- beta-trisilicon tetranitride, $\mathrm{N_{i}}$, spin magnetic moments of 1 and 0 μB in charge states +2 and +1, respectively: DD-r2SCAN mass-weighted lattice relaxation ΔQ between the +2 and +1 charge states 3.17 amu^½ Å, peak atomic displacement for the +2/+1 charge-state pair 0.36 Å
- monoclinic zirconium oxide, $\mathrm{Ru_{Zr}}$, spin magnetic moments of 3 and 2 μB in charge states +1 and 0, respectively: DD-r2SCAN mass-weighted lattice relaxation ΔQ between the +1 and 0 charge states 1.50 amu^½ Å, peak atomic displacement for the +1/0 charge-state pair 0.14 Å
- diamond cubic elemental silicon in Fd$\bar{3}$m, $\mathrm{C_{Si}}$-$\mathrm{V_{Si}}$ complex, spin magnetic moments of 1 and 0 μB in charge states -1 and -2, respectively: HSE06 (remark: the spin is unsure) mass-weighted lattice relaxation ΔQ between the -1 and -2 charge states 4.23 amu^½ Å, peak atomic displacement for the -1/-2 charge-state pair 0.43 Å
- HfZrO4 in Pc, Pt on Hf's site, net spin 1 μB at charge -1 and 0 μB at charge -2, in a metastable form at charge -2: DD-r2SCAN mass-weighted lattice relaxation ΔQ between the -1 and -2 charge states 4.04 amu^½ Å, peak atomic displacement for the -1/-2 charge-state pair 0.63 Å
- monoclinic hafnium dioxide in P2$_1$/c, $\mathrm{N_{i}}$, spin-polarized, total moment 0 μB at charge state +1 and 1 μB at charge state 0, not the lowest-energy structure but a metastable one at charge state 0: HISS (remark: depends on the cell's size) mass-weighted lattice relaxation ΔQ between the +1 and 0 charge states 2.31 amu^½ Å, peak atomic displacement for the +1/0 charge-state pair 0.19 Å
- indium gallium zinc oxide in P2/m, $\mathrm{Ag_{Ga}}$, cation-ordered structure, total magnetic moment 1 μB for q = +1 and 0 μB for q = 0: HSE06 mass-weighted lattice relaxation ΔQ between the +1 and 0 charge states 3.67 amu^½ Å, peak atomic displacement for the +1/0 charge-state pair 0.22 Å
- 4H-carborundum, $\mathrm{Mo_{i}}$, spin magnetic moments of 1 and 0 μB in charge states +1 and 0, respectively: r2SCAN mass-weighted lattice relaxation ΔQ between the +1 and 0 charge states 1.10 amu^½ Å, peak atomic displacement for the +1/0 charge-state pair 0.08 Å
- wurtzite GaN in P63mc, interstitial Rh, net spin 2 μB at charge +1 and 1 μB at charge 0: DD-r2SCAN mass-weighted lattice relaxation ΔQ between the +1 and 0 charge states 11.34 amu^½ Å, peak atomic displacement for the +1/0 charge-state pair 0.94 Å
- quartz (silicon dioxide) in P3$_2$21, $\mathrm{Zn_{Si}}$, spin magnetic moments of 2 and 1 μB in charge states +2 and +1, respectively: HISS (remark: it has rearranged away from the named sites; the same atoms are lower as another defect; the spin is unsure) mass-weighted lattice relaxation ΔQ between the +2 and +1 charge states 4.83 amu^½ Å, peak atomic displacement for the +2/+1 charge-state pair 0.42 Å
- α-aluminium oxide in R$\bar{3}$c, $\mathrm{Pd_{Al}}$, spin magnetic moments of 0 and 1 μB in charge states +1 and 0, respectively: r2SCAN mass-weighted lattice relaxation ΔQ between the +1 and 0 charge states 1.33 amu^½ Å, peak atomic displacement for the +1/0 charge-state pair 0.14 Å
- alpha-germanium, $\mathrm{Ti_{i}}$, spin magnetic moments of 2 and 3 μB in charge states +2 and +1, respectively: DD-r2SCAN mass-weighted lattice relaxation ΔQ between the +2 and +1 charge states 1.51 amu^½ Å, peak atomic displacement for the +2/+1 charge-state pair 0.08 Å